formula, symmetry, case, method, remark, result
Mg2CuInSe4, P1, "ordered, space group P1, 54% unlike pairs", LDA, doubtful: it includes the strain energy of another functional's geometry, heat of formation -0.75 eV atom⁻¹
CaLaCo4As4, P4/mmm, -, LDA, -, net magnetization 0.30 μB per atom
ordered Cs0.5K0.5Te0.5Se0.5, P3m1, +1.2% axial strain in the [11-20] direction, HSE06, -, lattice parameter along the a axis 5.582 Å; unit cell dimension c 6.686 Å; calculated density 3.456 g/cc; average nearest-neighbour interatomic distance 3.087 Å; smallest first-neighbour distance of tellurium 2.588 Å; longest Te bond length in the first coordination shell 2.588 Å
C10H6Cl2N2S2, P-1, -, PBEsol+D3(BJ), doubtful, mh* (harmonic average over directions) 4.767 m0
FeIn4, Im-3m, -, r²SCAN, -, spin polarization near the Fermi level 13.63 %; elastic stiffness coefficient c11 120.2 GPa; elastic stiffness coefficient c12 27.24 GPa; largest local magnetic moment (spin contribution) 2.485 μB
Cs3RbO2, P-4m2, -, PBEsol, -, heat of formation -0.98 eV atom⁻¹
NaMnO2 (sodium manganese dioxide), P2/c, "+1.5% [001] uniaxial strain, lateral dimensions fixed", PBEsol, -, net magnetization 0.00 μB per atom
2H-NbS2, P63/mmc, +1.5% biaxial strain in the (0001) plane, N12, -, density of states N(E) averaged over approximately EF ± 0.2 eV 0.990 states/eV per atom